Crystal & Space group & System & Theory & Remark & Result \\
\hline
Si$_{4}$GeC$_{3}$ & P-43m & +0.8% biaxial strain parallel to (001) & DFT (r2SCAN) & - & density 3.588 g/cm³; mean distance to the nearest neighbour 2.001 Å; shortest distance from C to its first shell of neighbours 1.971 Å; longest distance from C to its first shell of neighbours 1.975 Å; strain normal to the (001) plane -0.551 % \\
ordered Hf$_{0.5}$Zr$_{0.5}$TaGe & I4mm & -1% strain applied along the [110] axis & DFT-PBEsol & without LO-TO splitting & highest zone-center phonon frequency 250 cm-1 \\
MgZn$_{5}$O$_{6}$ & C222 & - & RS-DDH+SOC & - & calculated smallest direct gap 3.494 eV \\
CaNi$_{2}$Sn$_{2}$O$_{7}$ & I4/mmm & - & PBEsol+U & not the ground state & largest spin moment on one atom 1.807 μB \\